Computed values

According to DFT-PBEsol, neutral antisite aluminum on the phosphorus sublattice (next to 1 Al and 3 In) in ordered In0.4Al0.6P0.8Sb0.2 (#8) (cell size N_atoms = 30) (remark: doubtful: the moment doesn't fit the electron count, so bands are partly filled on this k-mesh) has a computed widest DOS gap near the Fermi level EF of 0.602 eV and a computed E_gap (HOMO-LUMO) of 0.000 eV.

At the HSEsol level, the (110) face of IrPtNi3Al5 (#99) (4.1 Å slab) shows a density of states within about 0.2 eV of the Fermi energy of 0.434 states/eV per atom.

According to DFT-PBEsol, neutral antisite sulfur on the tellurium sublattice in ordered Mo0.5W0.5STe (#187) (24-atom cell, μi = μi(pure element)) (remark: doubtful: it includes the strain energy of another functional's geometry) has a ΔEf of -1.60 eV.

At the DFT-r2SCAN level, the (11-20) surface of Ir2CoAl (P3m1) (4.1 Å film) shows a density of states within about 0.2 eV of the Fermi energy of 0.842 states/eV per atom, a spin polarization ratio near the Fermi energy of 3.31 % and a highest spin magnetic moment among all atomic sites of 1.973 Bohr magnetons.

At the HISS level, HfPdNiAl (#164) shows a computed energy gap of 0.00 eV.

According to DFT-r2SCAN, Ta4W2Mo3 (P-3m1) has a density of states within about 0.4 eV of the Fermi energy of 0.623 states/eV per atom.

At the PBEsol+DMFT level, SrNiGe3 (#107) shows a computed energy gap of 0.00 eV.

According to DFT-r2SCAN, Mg2Rh3In (#65) has a density of states within about 0.2 eV of the Fermi energy of 0.371 states/eV per atom.

At the vdW-DF3-opt2 level, a free-standing 2D crystal of ordered Zr0.5Ti0.5Te2 (#12) (thickness of 2 layers) (remark: doubtful) shows a workfunction of 5.11 eV.

According to GFN1-xTB (tight binding), gold substituting for titanium in tistarite (titanium(III) oxide) (3.57% Au doping) has a density of states within about 0.4 eV of the Fermi energy of 1.480 states/eV per atom.

At the r2SCAN+rVV10 level, a neutral sulfur vacancy (next to 1 Cr and 2 In) in a sheet of InCrS3 (cell size N_atoms = 20) (remark: doubtful) shows an electron affinity of 5.48 eV.

According to DFT-r2SCAN, the (001) surface of Ca2BiF (P21/c) (13.8 Å film) has an electron affinity of 2.03 eV.

At the DFT-HSE06 level, a neutral aluminum vacancy in Zr2AuAl3 (#166) (cell size N_atoms = 48) shows a density of states within about 0.4 eV of the Fermi energy of 0.571 states/eV per atom.

At the DFT-r2SCAN level, the (110) face of Na2Tl3Br5 (#12) (8.4 Å slab) shows an electron affinity of 2.30 eV.

At the rVV10 level, antimony substituting for zinc (next to 2 Br and 2 Cl) in ordered ZnCl1.5Br0.5 (#25) (1 out of 8) shows an energy of substitution of 2.51 eV.

At the N12 level, Ti2TaC2N (#164) shows a density of states within about 0.2 eV of the Fermi energy of 0.363 states/eV per atom.